Computed values

a collision-limit estimate on ωB97M(2)//PBE0-D3(BJ) run on gas-phase reaction Cr(dmp)3 → Cr(dmp)2 + dmp, dmp: 3-dimethylaminopropyl (remark: not checked against measurements) finished: common logarithm of an upper bound on the high-pressure-limit rate constant in s⁻¹ at 200 °C = 3.5, common logarithm of an upper bound on the high-pressure-limit rate constant in s⁻¹ at 300 °C = 6.8, common logarithm of an upper bound on the high-pressure-limit rate constant in s⁻¹ at 400 °C = 9.0
a collision-limit estimate on ωB97M-V//PBE0-D3(BJ) run on the gas-phase reaction BH2(OiPr) → BH(OiPr) + H (remark: not checked against measurements) finished: common logarithm of an upper bound on the high-pressure-limit rate constant in s⁻¹ at 200 °C = -31.6, common logarithm of an upper bound on the high-pressure-limit rate constant in s⁻¹ at 300 °C = -23.1, common logarithm of an upper bound on the high-pressure-limit rate constant in s⁻¹ at 400 °C = -17.1
a collision-limit estimate on ωB97M-V//PBE0-D3(BJ) run on gas-phase reaction SiMe3(CH2Ph) → SiMe3 + CH2Ph (remark: not checked against measurements) finished: common logarithm of an upper bound on the high-pressure-limit rate constant in s⁻¹ at 200 °C = -18.4, common logarithm of an upper bound on the high-pressure-limit rate constant in s⁻¹ at 300 °C = -11.7, common logarithm of an upper bound on the high-pressure-limit rate constant in s⁻¹ at 400 °C = -7.0
a collision-limit estimate on PBE0-D3(BJ) run on gas-phase reaction AlMe3(NMe3) → AlMe3 + NMe3 (remark: not checked against measurements) finished: common logarithm of an upper bound on the high-pressure-limit rate constant in s⁻¹ at 200 °C = 6.6, common logarithm of an upper bound on the high-pressure-limit rate constant in s⁻¹ at 300 °C = 8.6, common logarithm of an upper bound on the high-pressure-limit rate constant in s⁻¹ at 400 °C = 10.0